Computed values

A Ga atom (bonded to 4 O; 3.85 Å from the defect) at an O vacancy holding one H (charge +1; as H on metal; the missing O was bonded to 2 Ga and 1 Zn; nearest metals Ga at 1.8 Å, Zn at 1.8 Å, Ga at 2.9 Å, Zn at 3.8 Å and Ga at 3.9 Å) in amorphous InGaZnO4 was studied in DFT-r2SCAN (remark: such values missed their lab check; a learned potential made the glass), where its ⁷¹Ga C_Q equals 11.0 MHz and its EFG asymmetry parameter η equals 0.57.
N replacing Ge at the coherent twin interface with (111) twin plane in Ge in Fd-3m (+1 charge state, referenced to the corresponding site in the bulk) was studied in PBEsol on rescaled r2SCAN geometries (VASP) (remark: not checked against measurements), where its E_site at d = 1.2 Å from the fault center (hexagonal layer) equals -0.042 eV and its site energy at 2.1 Å from the fault center (cubic stacking) equals -0.042 eV.
The metal atom (of those within 4 Å) whose 1s level changes most at an O vacancy (charge +2) in a-GaZnO (Ga:Zn = 5:1) was studied in LAK on r2SCAN geometries (remark: such values missed their lab check; a learned potential made the glass; some sites include a lasting rearrangement of the glass), where its arithmetic mean of the unsigned ⁷¹Ga quadrupole couplings C_Q (eQV_zz/h) at 7 such gallium sites equals 32.2 MHz, its ⁷¹Ga QCC magnitude (C_Q), min. of 7 sites where the metal is Ga equals 20.9 MHz, its magnitude of the strongest ⁷¹Ga NMR quadrupolar coupling C_Q among 7 such Ga sites equals 59.4 MHz and its 1σ spread in the absolute ⁷¹Ga quadrupole coupling constant C_Q across 7 sites where the atom is Ga equals 13.8 MHz.
The reaction Si-O + H2 → Si-H + H-O of one molecule with one Si-O bond in porous organosilicate glass (SiCOH) with two methyl groups to three Si (modelled as Si27C18O45H54) (at one 1.64 Å bond picked for a low transition state and for a low product, with the attacked Si bonded to 3 O and 1 C, and the leaving O to 2 Si at an angle of 128° to the bond) was studied in rev-vdW-DF2 on r2SCAN+rVV10 geometries (remark: not checked against measurements; the glass is a bond-switching model), where its energy of the molecular precursor state relative to the gas-phase molecule plus the empty glass equals 0.10 eV.
tetragonal (P42/nmc) Hf0.5Zr0.5O2 with Y on 6.25% of the cation sites and compensating vacancies on 1.56% of the O sites (clamped to the polar phase's (111) plane at -3% biaxial strain, in its own lowest orientation, one quasi-random Hf15Zr15Y2O63 cell) was studied in DFT (LDA) (remark: not checked against measurements; the tetragonal cell is distorted, and is tetragonal only on average), where its shortest lattice parameter of the pseudocubic cell equals 5.032 angstrom, its intermediate-length cell edge in the pseudocubic setting equals 5.048 angstrom and its longest pseudocubic lattice parameter equals 5.120 angstrom.
Siᵢ-In_{Si} in diamond cubic Si in Fd-3m (charge 0, spin 1/2, about Cs symmetry, nucleus: Si with 4 Si at 2.36 to 2.37 Å, 4.35 Å from the atom with the most spin, mean of 2 alike) was studied in DD-PBE0 on HSE06 geometries (remark: probably depends on the cell's size; the isotropic part lacks core polarization), where its isotropic hyperfine constant a(²⁹Si) equals -56.8 MHz and its ²⁹Si dipolar hyperfine coupling T (A∥ = a_iso + 2T) equals -0.85 MHz.
Within DFT-r2SCAN, an O atom (bonded to 1 Ga and 2 Zn; 1.76 Å from the defect) at interstitial H (charge +1; as a hydroxyl; nearest metals Zn at 2.3 Å, Zn at 2.4 Å, Zn at 2.5 Å, Zn at 2.7 Å and Zn at 3.0 Å) in a-GaZnO (Ga:Zn = 1:5) (remark: not checked against measurements; a learned potential made the glass; without the cell's charged background, about 0.2 eV higher per unit of positive charge; with the core hole its sign may differ) is found to have an O 1s BE shift (initial state only) vs. mean O BE of the defect-free film of 0.23 eV and an initial-state chemical shift of the O 1s XPS binding energy from the same atom's defect-free value of 0.39 eV.
Within B2GP-PLYP-D3(BJ)//ωB97X-D3(BJ), the gas-phase dissociation Si(OH)(OEt)3 → Si(OH)(OEt)2 + OEt (remark: not checked against measurements; a structure keeps a stray imaginary mode) is found to have a bond strength (BDE, 0 K) of 5.31 eV.
The 13 O atoms (those within 4 Å of the defect) at an O vacancy holding one H (charge -1; as H on metal; the missing O was bonded to 3 In and 1 Ga; nearest metals In at 2.1 Å, Ga at 2.2 Å, In at 2.5 Å, In at 2.7 Å and In at 3.7 Å) in amorphous In-Ga oxide (In:Ga = 3:1) was studied in DFT-r2SCAN (remark: not checked against measurements; a learned potential made the glass; it may ionize in a larger cell; metals trap two of the electrons, and in HSE06 such forms are almost never as stable as charge +1; without the cell's charged background, about 0.2 eV higher per unit of positive charge), where its mean initial-state chemical shift in O 1s binding energy with respect to the same sites in the defect-free host equals -0.23 eV.
Within HSE06 (relaxed in HSE06), an interstitial O2 molecule in amorphous In-Ga-Zn oxide (In:Ga:Zn = 3:1:1) (at a site beside a void where it rests at charge 0 as a triplet O2 molecule, with O bonded to no metal, and O bonded to no metal, Fermi level at the conduction band minimum, against O2 gas) (remark: a learned potential made the glass; not checked against measurements, and a related check on crystals missed; without dispersion; one site in one model) is found to have a defect formation energy, q = 0 of 0.37 eV, a defect formation energy, q = -1 of -0.09 eV and a defect formation energy, q = -2 of -0.03 eV.
one Sn atom on free-standing monolayer h-BN with a single B vacancy whose 3 rim atoms are replaced by O was studied in rev-vdW-DF2 on r2SCAN+rVV10 geometries (remark: the same calculation in r2SCAN+rVV10 missed its lab check), where its adsorption energy at the most stable site, relative to the isolated atom (positive = bound) equals 0.55 eV, its E_TS (through-sheet penetration, free atom = 0) equals 4.06 eV, its energy at the global minimum site vs. adatom on the pristine sheet equals -0.03 eV and its transition-state energy for passing through the sheet, relative to an adatom on the pristine sheet equals 4.58 eV.
Within B3LYP-D4/C-PCM, the first intermediate in the aqueous cleavage of the Si-O bond of SiF2-O in the ring SiF2O(SiH2O)2 (a cluster model of strained SiO2) by HF2⁻ (3 further explicit waters, etchant at 1 mol/L, associative path; at this point: adduct) is found to have a length of the Si–O bond to the leaving group of 1.679 angstrom.
Cd_{Mo} in body-centered cubic Mo was studied in DFT-PBEsol (remark: this method missed its lab check), where its hydrostatic strain-induced shift in formation energy at ΔV/V = -1.5% equals 73 meV, its hydrostatic strain-induced shift in formation energy at ΔV/V = +1.5% equals -76 meV, its ΔE_f at -2% biaxial strain in the (110) plane equals 108 meV, its ΔE_f at +2% biaxial strain in the (110) plane equals -112 meV, its formation energy relative to the unstrained crystal at -1% strain under [100] uniaxial stress equals 18 meV and its formation energy relative to the unstrained crystal at +1% strain under [100] uniaxial stress equals -30 meV.
V_{O} in cubic Y₂O₃ (overall spin moment 0 μB when the defect charge is +2, 1 μB when it is +1) was studied in DFT-HSE06 (remark: such barriers missed their lab check, and real ones can be far lower), where its classical electron capture barrier at charge +2 from the configuration coordinate diagram equals 0.65 eV and its Marcus electron-capture barrier, q = +2 equals 0.60 eV.
Within scalar-relativistic r2SCAN, an isolated pair of neutral H and Rb atoms (lowest electronic state found, spin-unrestricted) is found to have an expectation value of S² at a separation of 0.6 Å of 0.00, an expectation value of S² at a separation of 0.7 Å of 2.00, an expectation value of S² at a separation of 0.8 Å of 2.00, an expectation value of S² at a separation of 0.9 Å of 2.00, an expectation value of S² at a separation of 1 Å of 0.66 and an expectation value of S² at a separation of 1.1 Å of 0.00.
Within PBE0-D3(BJ)//ωB97X-D3(BJ), the gas-phase dissociative ionization e⁻ + ZnMe(OSiH3) → Zn(OSiH3) + CH3⁺ + 2 e⁻ (remark: not checked against measurements) is found to have a thermodynamic threshold energy at 0 K of 13.18 eV.
Within HSE06+rVV10 on r2SCAN+rVV10 geometries, one V atom on a free-standing h-BN monolayer with a four-atom vacancy (one B atom plus its three nearest neighbors removed) (as-landed position, N_sheet = 68 with PBC) is found to have a HOMO level, with the atom-side vacuum level as zero of -3.98 eV and a lowest unoccupied eigenvalue aligned to the electrostatic vacuum potential on the atom's side of -2.32 eV.
perovskite-phase SrTiO₃ with 1 scandium and 1 niobium co-substituted for titanium in every 4 formula units (most stable configuration found, fully relaxed, P1 symmetry, pseudocubic a ≤ b ≤ c) was studied in DFT (LDA) (remark: not checked against measurements; functionals disagree on how polar it is; the cell is polar, so this may be a frozen ferroelectric's response; omits the quantum motion that keeps real SrTiO3 non-polar; includes local shifts around the defects), where its ionic polarisation using formal charges equals 3.6 μC/cm².
Within r2SCAN+rVV10//rev-vdW-DF2, the reaction SiH3Cl* → SiH3* + Cl* on Ru/Si-terminated CsCl-type RuSi(110) (remark: the same calculation in rev-vdW-DF2 missed its lab check; the saddle has no imaginary mode on a rigid slab; it probably has a faster way to split) is found to have an activation barrier relative to the adsorbed reactant of 0.87 eV and a saddle-point energy with respect to the gaseous reactant of -1.03 eV.
Within DFT-r2SCAN, a Zn atom (bonded to 5 O; 3.37 Å from the defect) at an O vacancy (charge 0; the missing O was bonded to 1 In, 1 Ga and 2 Zn; nearest metals Ga at 1.4 Å, Zn at 1.4 Å, In at 2.5 Å, Zn at 2.7 Å and Zn at 3.4 Å) in amorphous indium gallium zinc oxide with an atomic ratio of In:Ga:Zn = 1:3:2 (remark: such values missed their lab check; a learned potential made the glass) is found to have a ⁶⁷Zn NMR quadrupolar coupling parameter C_Q of 24.7 MHz and an EFG asymmetry parameter η of 0.23.
tBuNH2 adsorbed on bare anatase TiO2(101) (molecular adsorbate, areal density 0.86 nm⁻²) was studied in r2SCAN+rVV10, where its deformation energy of the substrate equals 0.29 eV, its energy cost of distorting the adsorbate from its free geometry to its adsorbed geometry equals 0.03 eV, its E_int between the deformed adsorbate and surface equals -1.89 eV and its non-local van der Waals contribution to the adsorption energy equals -0.34 eV.
Cr_{Si} in β-Si₃N₄ in P6₃/m (charge 0, spin 1, about Cs symmetry, nucleus: Si with 4 N at 1.73 to 1.74 Å, 3.12 Å from the atom with the most spin, mean of 2 alike) was studied in PBEsol on HSE06 geometries (remark: the isotropic part lacks core polarization), where its isotropic hyperfine constant a(²⁹Si) equals -12.8 MHz and its ²⁹Si dipolar hyperfine coupling T (A∥ = a_iso + 2T) equals -1.07 MHz.
Within rev-vdW-DF2//r2SCAN+rVV10, the reaction C2H3O2* + H2 → AcOH + H* at a full inhibitor layer of acetic acid (bound by AcOH + OH* → C2H3O2* + H2O; 5.6 per nm²) on Cu2O(100) with 5.6 bridging OH per nm² (a model of copper's native oxide) (1.43 nm² cell) (remark: r2SCAN+rVV10 missed its lab check on layers' densities and losses; the reference surface relaxed to a lower form) is found to have a ΔE_rxn (separated reactants → separated products) of 0.42 eV.
Within PBEsol ΔSCF on r2SCAN+rVV10 geometries, a Ta atom (bonded to 5 Cl, and to 2 Cu of the surface) of intact adsorbed TaCl5 on bare Cu(111) (coverage 1.14 per nm²) (remark: its lab check passed, but had no case like this; its calibration, in a metal, may not carry over; less sure for a transition metal in a compound) is found to have a Ta 4f7/2 binding energy (referenced to the Fermi level, calibrated to one measured line) of 24.36 eV.
V_{Si}-V_{O} in sinoite (Si₂N₂O) (charge -1, spin 1/2, about C1 symmetry, nucleus: Si with 3 N at 1.63 to 1.78 Å and 1 O at 1.67 Å, 4.45 Å from the atom with the most spin) was studied in r2SCAN on HSE06 geometries, where its integrated spin magnetization in the atom's Voronoi volume equals 0.006 electrons.
Within r2SCAN+rVV10, lone palladium atom on a free-standing one-layer 1T-ZrS₂ membrane with one missing S atom in the top face (at the energy maximum along the penetration reaction coordinate) is found to have a height above the mid-plane of the sheet of -0.07 angstrom, a net Bader charge of Pd of -0.23 e, a d_min(Pd–S) of 2.49 angstrom, a d_min(Pd–Zr) of 2.58 angstrom and an E_def(sheet) of 0.48 eV.
Within ωB97M-V//ωB97X-D3(BJ), the gas-phase ion-pair formation e⁻ + AlBr3(NCMe) → AlBr3⁻ + MeCN⁺ + e⁻ (NCMe: acetonitrile) (remark: not checked against measurements) is found to have a thermodynamic threshold energy at 0 K of 11.60 eV.
Within r2SCAN+rVV10, NiCp2 adsorbed on bare TiN(100) (coverage 0.86 per nm², reacted: split into NiC5H5 (on N) and C5H5 (on Ti), 5 Ni-C bonds opened) (remark: this method missed its lab check; other products may be lower) is found to have an energy change on reactive adsorption of the gas-phase molecule (negative if exothermic) of -2.32 eV.
Within PBEsol on r2SCAN+rVV10 geometries, V_O at the 180° domain wall parallel to (010) in the polar orthorhombic Pca2₁ phase of HfO₂ (4-coordinate O site, defect at (0.25, 0.25, 0.25) of the nonpolar prototype cell, charge state +2, one per 53 Å² of a wall that preserves the tetragonal pattern and polar-layer registry and moves with each O staying in its cation tetrahedron) (remark: not checked against measurements; the wall slides freely from some places; uncorrected for its images' field, which can attract the wall) is found to have a ΔE_barrier for the DW to pass the defect, overall, easier direction of 0.992 eV and an overall DW propagation barrier across the defect site (harder direction) of 0.992 eV.
The band of the in-plane vibration of H bonded to three Ru (the higher in wavenumber of 2 such; one mode per cell) at the reacting site after the step H2O → OH* + H* (H2O dissociates at a bond to H) on bare Ru(0001) (1.0 nm² cell) was studied in rev-vdW-DF2 (remark: not checked against measurements; the product may have lower forms), where its infrared intensity per cell for polarization perpendicular to the surface equals 0.0 km/mol.
Within optB88-vdW//rev-vdW-DF2, Si-terminated IrSi(011) slab (axes b < a < c) carrying adsorbed CH₂CCH (remark: the same calculation in rev-vdW-DF2 missed its lab check) is found to have an energy of formation from CH₄(g) and H₂(g) of 3.69 eV.
gaseous As(NMe2) (name: (dimethylamido)arsenic) was studied in B2GP-PLYP-D3(BJ)//ωB97X-D3(BJ) (remark: not checked against measurements), where its vertical detachment energy of the anion equals 0.79 eV.